First-principles data

Cl occupying the oxygen site in underdense a-InGaZnO4 (ρ = 5.53 g cm⁻³), site-averaged by hybrid DFT (HSE06) (remark: a learned potential made the glass; not checked against measurements; the sites that gave a value needn't be typical; some of the neutral vacancies are shallow in r2SCAN, and may ionise in a larger cell) => Fermi level, counted upwards from the conduction band minimum, at which the ion takes two electrons and parts into a neutral O vacancy and a distant ion (charge +1) 0.28 eV